| Compound | System | Theory | Remark | Result |
|---|---|---|---|---|
| SiH3Cl adsorbed on Si-terminated NiSi2(111) precovered with 15.6 Ni per nm² | 1.15 nm² cell | rev-vdW-DF2 | - | nearest surface Ni distance from adsorbate Si 2.31 Å; shortest Si(adsorbate)–Si(surface) bond length 2.81 Å; nearest surface Ni distance from adsorbate H 1.53 Å; nearest surface Ni distance from adsorbate Cl 2.34 Å; maximum Si-H bond length within the adsorbate 1.80 Å; intra-adsorbate Si–Cl bond length 2.20 Å |
| SiH3CH3 adsorbed on Ni-terminated δ-Ni2Si(100) (axes b < a < c) precovered with 22.9 Ni per nm² | 1.05 nm² cell | rev-vdW-DF2 | an adsorbed state may be short-lived; it may split as it lands | nearest surface Ni distance from adsorbate Si 2.32 Å; nearest surface Ni distance from adsorbate H 1.50 Å; intra-adsorbate C–H bond length 1.10 Å; intra-adsorbate C–Si bond length 1.89 Å; maximum Si-H bond length within the adsorbate 1.86 Å |